The manganese interstitial (Mn_{i}) in β-SiC (charge +2, 5 unpaired electrons) was studied in PBEsol (partly with r2SCAN force constants) + T-matrix (remark: not checked against measurements; the defect's scattering is probably a little low; a charged defect's resonance can depend on the cell's size; leaves out scattering by the defect's spin or reorientation), where its first (lowest) phonon-scattering resonance frequency, from phase shifts, whether sharp or broad equals 6.7 THz. Interstitial Fe in zinc-blende AlAs (F-43m) (neutral, 2 unpaired electrons) was studied in PBEsol (partly with r2SCAN force constants) + T-matrix (remark: not checked against measurements; leaves out scattering by the defect's spin or reorientation), where its first (lowest) phonon-scattering resonance frequency, from phase shifts, whether sharp or broad equals 4.2 THz.